Calculated properties

CuBiOTe (space group P4/nmm) (-1% biaxial strain in the (001) plane) was studied in MACE-MPA-0 (machine-learned potential), where its strain energy per atom equals 1.477 meV per atom and its mean biaxial stress (tension positive) equals -1.205 GPa.

PtNi<sub>3</sub>Si<sub>4</sub> (space group Pm) (+1.5% biaxial strain in the (001) plane) was studied in PET-MAD-S 1.6 (machine-learned potential), where its strain energy per atom equals 4.528 meV per atom and its mean biaxial stress (tension positive) equals 3.667 GPa.

antiperovskite Fe<sub>3</sub>NiN (+1.5% uniaxial strain along [110]) was studied in DFT-LDA (remark: doubtful: it includes the strain energy of another functional's geometry), where its strain energy per atom equals 6.415 meV per atom.

Within Tersoff (force field), GeSi<sub>3</sub> (space group P3m1) (+2% biaxial strain in the (10-10) plane) is found to have a strain energy per atom of 9.378 meV per atom and a mean biaxial stress (tension positive) of 3.552 GPa.

NaOH (space group R3m) (+0.75% shear strain between [0001] and [11-20]) was studied in PET-OMat-S (machine-learned potential), where its strain energy per atom equals 0.041 meV per atom and its σ<sub>shear</sub> equals 0.167 GPa.

Within PET-MAD-S 1.6 (machine-learned potential), CdSn3S4 (space group R-3m) (+3% uniaxial strain along [0001]) is found to have a strain energy per atom of 3.727 meV per atom and a σ<sub>uniaxial</sub> (tensile > 0) of 1.737 GPa.

Within MACE-MPA-0 (machine-learned potential), CdZn<sub>3</sub>S<sub>4</sub> (space group P3m1) (+2.4% uniaxial strain along [0001]) is found to have a strain energy per atom of 4.007 meV per atom and a σ<sub>uniaxial</sub> (tensile > 0) of 2.492 GPa.

SnSi<sub>2</sub>Ge<sub>3</sub> (space group P3m1) (+1% biaxial strain in the (0001) plane) was studied in GFN1-xTB (tight binding), where its strain energy per atom equals 1.926 meV per atom and its mean biaxial stress (tension positive) equals 1.271 GPa.

Within GFN1-xTB (tight binding), Bi3SbSe3Te3 (space group Cm) (+3% biaxial strain in the (001) plane, other dimensions held) is found to have a strain energy per atom of 11.62 meV per atom and a mean biaxial stress (tension positive) of 1.933 GPa.

Within r2SCAN meta-GGA, HfZrTi<sub>2</sub>O<sub>8</sub> (space group P422) (-4.5% uniaxial strain along [110], other dimensions held) is found to have a strain energy per atom of 24.42 meV per atom and a σ<sub>uniaxial</sub> (tensile > 0) of -16.77 GPa.

Within GFN1-xTB (tight binding), fluorite-type CoSi<sub>2</sub> (+1% biaxial strain in the (001) plane) is found to have a strain energy per atom of 1.424 meV per atom and a mean biaxial stress (tension positive) of 1.616 GPa.

wurtzite ZnS (space group P63mc) (+2.4% biaxial strain in the (0001) plane, other dimensions held) was studied in PBE+D3, where its strain energy per atom equals 10.90 meV per atom and its mean biaxial stress (tension positive) equals 4.147 GPa.

Within DFT (PBEsol), Sc<sub>3</sub>InN<sub>4</sub> (space group I4/mmm) (+1% biaxial strain in the (001) plane) is found to have a strain energy per atom of 2.746 meV per atom and a mean biaxial stress (tension positive) of 3.799 GPa.

Within PET-MAD-S 1.6 (machine-learned potential), IrCoNi<sub>2</sub>Si<sub>4</sub> (space group Pm) (+2.4% biaxial strain in the (001) plane) is found to have a strain energy per atom of 12.80 meV per atom and a mean biaxial stress (tension positive) of 6.523 GPa.

Fe<sub>4</sub>Pt<sub>3</sub>Pd (space group Cmmm) (+1% biaxial strain in the (010) plane) was studied in PET-OMat-S (machine-learned potential), where its strain energy per atom equals 3.279 meV per atom and its mean biaxial stress (tension positive) equals 3.701 GPa.

RuOS (space group Pmn2<sub>1</sub>) (+1.6% biaxial strain in the (001) plane, other dimensions held) was studied in SevenNet-l3i5 (machine-learned potential), where its strain energy per atom equals 11.39 meV per atom and its mean biaxial stress (tension positive) equals 8.363 GPa.

Within MACE-MPA-0+D3(BJ) (machine-learned potential), VBrCl (space group Cm) (+1% uniaxial strain along [100]) (remark: doubtful) is found to have a strain energy per atom of 0.459 meV per atom and a σ<sub>uniaxial</sub> (tensile > 0) of 0.638 GPa.

Within SevenNet-0+D3(BJ) (machine-learned potential), a two-dimensional crystal of GaTe (+1% biaxial strain in its plane) is found to have a strain energy per atom of 1.508 meV per atom and an avg. in-plane σ<sub>2D</sub> (tension > 0) of 0.652 N/m.

Within PET-MAD-S 1.6 (machine-learned potential), rhombohedral YOF (space group R-3m) (-2.4% biaxial strain in the (0001) plane) is found to have a strain energy per atom of 11.64 meV per atom and a mean biaxial stress (tension positive) of -6.197 GPa.

Within GFN1-xTB (tight binding), In<sub>5</sub>P<sub>2</sub>As<sub>3</sub> (space group R3m) (-1.5% biaxial strain in the (11-20) plane) is found to have a strain energy per atom of 3.165 meV per atom and a mean biaxial stress (tension positive) of -1.222 GPa.

Within rigid-ion Morse (force field), BaCa<sub>3</sub>O<sub>4</sub> (space group C2/m) (-0.75% biaxial strain in the (010) plane) is found to have a strain energy per atom of 0.885 meV per atom and a mean biaxial stress (tension positive) of -1.264 GPa.

SnGa<sub>2</sub>O<sub>4</sub> (space group Ama2) (+6.75% shear strain between [001] and [100]) was studied in GFN1-xTB (tight binding) (remark: doubtful: it relaxed to a cell whose proportions differ from the given one's by over 8%), where its strain energy per atom equals -7.638 meV per atom and its σ<sub>shear</sub> equals 3.617 GPa.

In<sub>8</sub>TeS<sub>3</sub>Se<sub>4</sub> (space group P3m1) (+2% uniaxial strain along [1-100]) was studied in PBE+D3(BJ), where its strain energy per atom equals 1.903 meV per atom and its σ<sub>uniaxial</sub> (tensile > 0) equals 1.075 GPa.

SrZrN<sub>2</sub> (space group R-3m) (-2.4% biaxial strain in the (0001) plane, other dimensions held) was studied in BLYP, where its strain energy per atom equals 21.02 meV per atom and its mean biaxial stress (tension positive) equals -9.649 GPa.

Within PET-OMat-S (machine-learned potential), GeSi<sub>4</sub>C<sub>5</sub> (space group R3m) (+1.5% biaxial strain in the (0001) plane) is found to have a strain energy per atom of 7.956 meV per atom and a mean biaxial stress (tension positive) of 7.600 GPa.

Ni<sub>4</sub>GeSi<sub>3</sub> (space group Pm) (+1.5% uniaxial strain along [100]) was studied in GFN1-xTB (tight binding) (remark: doubtful: it relaxed to a cell whose proportions differ from the given one's by over 8%), where its strain energy per atom equals 0.726 meV per atom and its σ<sub>uniaxial</sub> (tensile > 0) equals 1.081 GPa.

TiSiC<sub>2</sub> (space group P3m1) (+1% biaxial strain in the (0001) plane) was studied in MACE-MPA-0 (machine-learned potential), where its strain energy per atom equals 2.666 meV per atom and its mean biaxial stress (tension positive) equals 3.540 GPa.

AgFeF<sub>4</sub> (space group Cmmm) (-0.5% uniaxial strain along [100]) was studied in MACE-MPA-0 (machine-learned potential), where its strain energy per atom equals 0.132 meV per atom and its σ<sub>uniaxial</sub> (tensile > 0) equals -0.553 GPa.

Within DFT (PBE), TiO<sub>2</sub> (space group Pnma) (+3% biaxial strain in the (001) plane, other dimensions held) is found to have a strain energy per atom of 19.02 meV per atom and a mean biaxial stress (tension positive) of 6.416 GPa.

ZrGeO<sub>4</sub> (space group I-4m2) (-1.5% biaxial strain in the (110) plane) was studied in SevenNet-0 (machine-learned potential), where its strain energy per atom equals 3.670 meV per atom and its mean biaxial stress (tension positive) equals -3.024 GPa.

C14 TiMn<sub>2</sub> (-1.5% biaxial strain in the (0001) plane) was studied in PET-OMat-S (machine-learned potential), where its strain energy per atom equals 5.421 meV per atom and its mean biaxial stress (tension positive) equals -4.709 GPa.

Within SevenNet-0 (machine-learned potential), Li<sub>2</sub>BeSiO<sub>4</sub> (space group C222<sub>1</sub>) (-0.5% biaxial strain in the (001) plane) is found to have a strain energy per atom of 0.213 meV per atom and a mean biaxial stress (tension positive) of -0.731 GPa.